DFT results

scandium tantalum ruthenium silicide Sc₂TaRu₃Si₃ (Amm2, orthorhombic) by PBEsol -> D(E) averaged from about 0.2 eV below to about 0.2 eV above EF 0.419 states/eV per atom, modulus of rigidity (Hill average) 105.7 GPa, Young's modulus E in the Hill approximation 269.3 GPa, ν_VRH 0.274, longitudinal sound velocity vl (polycrystalline) 6.448 km/s, transverse acoustic velocity vT in polycrystalline form 3.596 km/s
scandium lutetium oxide ScLuO₃ (P6̄m2, hexagonal) by DD-r2SCANH -> theoretical minimum direct energy gap 4.960 eV
TaMo₃S₄Se₂Te₂ (P3m1, trigonal) by rVV10 -> heat of formation -0.69 eV atom⁻¹
lanthanum yttrium oxide LaYO₄ (Cm, monoclinic), on the lattice of LuYO4 by BLYP -> theoretical minimum direct energy gap 3.608 eV
CsHO (Cmc21) by r2SCAN+D3(BJ) -> theoretical Eg 4.53 eV
MgCu₂GeTe₄ (I4̄2m, tetragonal), +3% biaxial strain in the (001) plane by MACE-MPA-0 (machine-learned potential) -> volume per atom 30.0 A^3/atom
Zr-Cr-Au compound Zr₂CrAu (Fm3̄m, cubic) by BLYP+SOC -> D(E) averaged from about 0.2 eV below to about 0.2 eV above EF 0.991 states/eV per atom
Ag₃C₃N₃TeS₂ (Cm, monoclinic) by PBEsol (remark: doubtful: it relaxed to a cell whose proportions differ from the given one's by over 8%) -> volume per atom 23.6 A^3/atom
ordered HgS₀.₂Se₀.₂Te₀.₆ (R3m, rhombohedral) by HISS -> theoretical Eg 0.00 eV
lithium silicide Li₂Si (R3̄m, rhombohedral) by HISS -> volume per atom 16.7 A^3/atom
Au-Cu-Sn compound Au₃Cu₂Sn (R32, rhombohedral) by r2SCAN -> volume per atom 18.2 A^3/atom
ordered CdS₀.₇₅Te₀.₁₂₅Se₀.₁₂₅ (Pm, monoclinic), on the lattice of Hg8S6TeSe by r2SCAN0+SOC -> theoretical Eg 2.73 eV